Simulation summary

- ZrVNb2N4 (P3m1), on the lattice of ZrTaNb2N4: r2SCAN room-temperature resistivity 55 μΩ·cm
- Sn₂ScMg (P4/mmm, #123): PBEsol room-temperature resistivity 20 μΩ·cm
- IrCuSrGe₂ (I4̄m2, #119): PBEsol room-temperature resistivity 24 μΩ·cm
- dihafnium nitride (P3̄m1, #164): r2SCAN room-temperature resistivity 42 μΩ·cm
- InRu₃Ti₄ (P4/mmm, #123): r2SCAN room-temperature resistivity 35 μΩ·cm
- Lu2CuAl3 (Cm): r2SCAN room-temperature resistivity 32 μΩ·cm
- SnHfSc (P4/nmm, #129): PBEsol room-temperature resistivity 42 μΩ·cm
- Al₃RuY₃Si₂ (P6̄2m, #189): PBEsol room-temperature resistivity 46 μΩ·cm
- rocksalt tantalum(IV) carbide, +0.8% biaxial strain parallel to (110): r2SCAN (remark: doubtful) room-temperature resistivity 22 μΩ·cm [experiment: unstrained TaC (Fm-3m): resistivity 25 μΩ cm (298 K)]
- Zr₃TaC₄ (Pm3̄m, #221), fixed TaTi₃C₄ cell: PBEsol room-temperature resistivity 10 μΩ·cm
- Al₃Ru₂Ti (Pm, #6): r2SCAN room-temperature resistivity 43 μΩ·cm
- YLuAl6 (P-6m2): r2SCAN room-temperature resistivity 16 μΩ·cm
- Zr₂WHfC₄ (Pmmm, #47), fixed HfWTi₂C₄ cell: PBEsol room-temperature resistivity 19 μΩ·cm
- Sr2Al3Sn (R-3m): r2SCAN room-temperature resistivity 26 μΩ·cm
- Al₄NbTi (F4̄3m, #216): r2SCAN room-temperature resistivity 23 μΩ·cm
- InPd₆Ta (P4/mmm, #123): PBEsol room-temperature resistivity 13 μΩ·cm
- TaB3 (C2/m): r2SCAN room-temperature resistivity 18 μΩ·cm
- YNi2In (P63/mmc): r2SCAN room-temperature resistivity 23 μΩ·cm
- InAg₂Ti (Fm3̄m, #225): r2SCAN room-temperature resistivity 28 μΩ·cm
- Sn₂SrGe₂ (P3̄m1, #164): PBEsol room-temperature resistivity 31 μΩ·cm
- Ca2PtP (Amm2): r2SCAN room-temperature resistivity 88 μΩ·cm
- NbTaHfC₃ (P3̄m1, #164): r2SCAN room-temperature resistivity 29 μΩ·cm
- La2Ni2GeAs (P-6m2): r2SCAN room-temperature resistivity 48 μΩ·cm
- ZrZn3 (P63/mmc): PBEsol room-temperature resistivity 33 μΩ·cm